First-principles data

Compound & Space group & System & Theory & Remark & Result \\
\hline
Sn$_{3}$Ge$_{5}$ & P3m1, no. 156 & +1% biaxial strain in the (0001) plane & vdW-DF-cx & - & strain energy E$_{s}$ 1.954 meV atom⁻¹; mean in-plane stress σ$_{∥}$ (positive = tensile) 1.150 GPa \\
Bi$_{2}$Te$_{2}$S & - & atomically thin sheet, +4% biaxial strain in its plane & DFT (PBE) & - & strain energy E$_{s}$ 22.26 meV atom⁻¹; mean in-plane stress (σ$_{xx}$ + σ$_{yy}$)/2 (negative in compression) 2.728 N/m \\
BaTiO$_{3}$ (barium metatitanate) & Amm2, no. 38 & -1.6% uniaxial strain along [100] & rigid-ion Morse (force field) & doubtful & strain energy E$_{s}$ 1.368 meV atom⁻¹; uniaxial tensile stress (negative in compression) -2.203 GPa \\
Ga6P5As & P3m1 & +2% biaxial strain in the (0001) plane, other dimensions held & PBE+D3 & - & strain energy E$_{s}$ 9.920 meV atom⁻¹; mean in-plane stress σ$_{∥}$ (positive = tensile) 3.633 GPa \\
calcite calcium carbonate & - & +1.5% shear strain between [1-100] and [0001] & MACE-MPA-0 (machine-learned potential) & - & strain energy E$_{s}$ 0.287 meV atom⁻¹; σ$_{shear}$ 0.482 GPa \\
cubic perovskite caesium calcium fluoride & - & +3.38% shear strain between [110] and [001] & SevenNet-0 (machine-learned potential) & - & strain energy E$_{s}$ 1.588 meV atom⁻¹; σ$_{shear}$ 0.783 GPa \\
corundum V2O3 & R-3c & +3% shear strain between [11-20] and [1-100] & PET-OMat-S (machine-learned potential) & - & strain energy E$_{s}$ 1.764 meV atom⁻¹; σ$_{shear}$ 1.842 GPa \\
GeSiO$_{4}$ & P321, no. 150 & -1% biaxial strain in the (0001) plane & rigid-ion Morse (force field) & - & strain energy E$_{s}$ 1.448 meV atom⁻¹; mean in-plane stress σ$_{∥}$ (positive = tensile) -1.349 GPa \\
CaCdMo2O8 & I-4 & -1% biaxial strain in the (100) plane & DFT (PBEsol) & - & strain energy E$_{s}$ 1.178 meV atom⁻¹; mean in-plane stress σ$_{∥}$ (positive = tensile) -1.343 GPa \\
tetragonal PbTiO3 & P4mm & +1.5% uniaxial strain along [110], other dimensions held & SevenNet-0 (machine-learned potential) & - & strain energy E$_{s}$ 1.913 meV atom⁻¹; uniaxial tensile stress (negative in compression) 2.841 GPa \\
Ti$_{2}$PdNiSi$_{4}$ & Pm, no. 6 & +2.4% uniaxial strain along [001] & PET-OMat-S (machine-learned potential) & - & strain energy E$_{s}$ 1.986 meV atom⁻¹; uniaxial tensile stress (negative in compression) 1.615 GPa \\
HfTiSi$_{2}$ & P2$_{1}$/m, no. 11 & -2.4% uniaxial strain along [001], other dimensions held & MACE-MPA-0 (machine-learned potential) & - & strain energy E$_{s}$ 6.707 meV atom⁻¹; uniaxial tensile stress (negative in compression) -5.670 GPa \\
GeSb$_{2}$S$_{4}$ & R3m, no. 160 & +3% uniaxial strain along [11-20] & rev-vdW-DF2 & - & strain energy E$_{s}$ 4.055 meV atom⁻¹; uniaxial tensile stress (negative in compression) 1.913 GPa \\
NiAgAl$_{3}$ & P3m1, no. 156 & +3.6% biaxial strain in the (0001) plane, other dimensions held & EAM (force field) & doubtful: it relaxed to a cell whose proportions differ from the given one's by over 8% & strain energy E$_{s}$ 19.57 meV atom⁻¹; mean in-plane stress σ$_{∥}$ (positive = tensile) 4.461 GPa \\
SiO2 & I41/amd & -2.4% uniaxial strain along [100], other dimensions held & DFT (PBE) & - & strain energy E$_{s}$ 8.217 meV atom⁻¹; uniaxial tensile stress (negative in compression) -12.23 GPa \\
Mg$_{2}$AsI & R3m, no. 160 & +3% biaxial strain in the (0001) plane & DFT (PBEsol) & - & strain energy E$_{s}$ 13.03 meV atom⁻¹; mean in-plane stress σ$_{∥}$ (positive = tensile) 2.127 GPa \\
CdZnS2 & P-4m2 & -4.5% uniaxial strain along [100] & DFT (PBE) & - & strain energy E$_{s}$ 10.53 meV atom⁻¹; uniaxial tensile stress (negative in compression) -3.160 GPa \\
Zn3SSeTe & P3m1 & -1.5% biaxial strain in the (11-20) plane & SevenNet-l3i5 (machine-learned potential) & - & strain energy E$_{s}$ 2.775 meV atom⁻¹; mean in-plane stress σ$_{∥}$ (positive = tensile) -1.204 GPa \\
MnFeNi$_{6}$ & P4/mmm, no. 123 & +2% biaxial strain in the (001) plane & MACE-MPA-0 (machine-learned potential) & - & strain energy E$_{s}$ 6.900 meV atom⁻¹; mean in-plane stress σ$_{∥}$ (positive = tensile) 4.637 GPa \\
PdCo & P$\bar{3}$m1, no. 164 & -1% biaxial strain in the (0001) plane & MEAM (force field) & not the ground state & strain energy E$_{s}$ 2.976 meV atom⁻¹; mean in-plane stress σ$_{∥}$ (positive = tensile) -3.755 GPa \\
Bi2GaInS6 & P-6m2 & -3% uniaxial strain along [0001] & DFT (PBEsol) & - & strain energy E$_{s}$ 3.208 meV atom⁻¹; uniaxial tensile stress (negative in compression) -1.309 GPa \\
FePtNi3 & I4mm & -2% biaxial strain in the (001) plane & PET-OMat-S (machine-learned potential) & - & strain energy E$_{s}$ 7.123 meV atom⁻¹; mean in-plane stress σ$_{∥}$ (positive = tensile) -5.064 GPa \\
MgCdZn4O6 & P3m1 & +1.5% uniaxial strain along [1-100] & MACE-MPA-0 (machine-learned potential) & - & strain energy E$_{s}$ 0.906 meV atom⁻¹; uniaxial tensile stress (negative in compression) 1.495 GPa \\
ferroelectric lithium metaniobate & R3c, no. 161 & +0.8% uniaxial strain along [0001] & DFT (PBEsol) & - & strain energy E$_{s}$ 0.341 meV atom⁻¹; uniaxial tensile stress (negative in compression) 1.583 GPa \\
BaSrZr$_{2}$O$_{6}$ & Imm2, no. 44 & -1.2% uniaxial strain along [001] & SevenNet-l3i5 (machine-learned potential) & - & strain energy E$_{s}$ 1.455 meV atom⁻¹; uniaxial tensile stress (negative in compression) -2.596 GPa \\
Sn$_{3}$SeTe$_{2}$ & P$\bar{3}$m1, no. 164 & -2.25% biaxial strain in the (0001) plane & WC & - & strain energy E$_{s}$ 7.102 meV atom⁻¹; mean in-plane stress σ$_{∥}$ (positive = tensile) -1.504 GPa \\
WMoS$_{2}$Se$_{2}$ & Pm, no. 6 & -1.5% biaxial strain in the (001) plane & PET-OMat-S+D3(BJ) (machine-learned potential) & - & strain energy E$_{s}$ 6.235 meV atom⁻¹; mean in-plane stress σ$_{∥}$ (positive = tensile) -3.637 GPa \\
Co$_{3}$Al & P$\bar{3}$m1, no. 164 & -1% uniaxial strain along [11-20] & EAM (force field) & - & strain energy E$_{s}$ 0.132 meV atom⁻¹; uniaxial tensile stress (negative in compression) -0.496 GPa \\
Ga$_{3}$AlAs$_{4}$ & I$\bar{4}$2m, no. 121 & +0.5% biaxial strain in the (100) plane & PET-OMat-S (machine-learned potential) & - & strain energy E$_{s}$ 0.367 meV atom⁻¹; mean in-plane stress σ$_{∥}$ (positive = tensile) 0.501 GPa \\
In$_{2}$GaAlN$_{4}$ & Cm, no. 8 & +1.5% uniaxial strain along [100] & PET-OMat-S (machine-learned potential) & - & strain energy E$_{s}$ 2.496 meV atom⁻¹; uniaxial tensile stress (negative in compression) 3.936 GPa \\
Ta$_{2}$O$_{5}$ (ditantalum pentoxide) & Cmmm, no. 65 & +1% biaxial strain in the (100) plane & optB88-vdW & - & strain energy E$_{s}$ 4.310 meV atom⁻¹; mean in-plane stress σ$_{∥}$ (positive = tensile) 4.906 GPa \\
Mo$_{4}$IrPt$_{3}$ & Pmm2, no. 25 & -2.25% biaxial strain in the (001) plane, other dimensions held & DFT-LDA & doubtful & strain energy E$_{s}$ 39.77 meV atom⁻¹ \\